Simulation summary

ThCoGe (space group #129) | r²SCAN | mass per unit volume 10.06 g cm⁻³ | cohesive energy (E_coh) 5.46 eV per atom | DOS(E_F) 0.393 per eV per atom